Computed values

When C3HO6Tb (Pnma, no. 62) is calculated with r2SCAN+rVV10 (remark: has imaginary modes; without LO-TO splitting), the highest zone-center phonon frequency is 3145 cm-1.